First-principles data

N replacing O near the interface of an amorphous Al2O3 layer on amorphous In3GaZn2O8, 2.4 Å into the amorphous In3GaZn2O8 from interface 1, at a site bonded to 2 Ga + 1 Zn | r²SCAN (remark: one site in one model; one charge is only metastable; the glass itself may hold the carrier; the same calculation in HSE06 missed its lab check) | 0/-1 trap level above the valence band edge of amorphous In3GaZn2O8 1.22 eV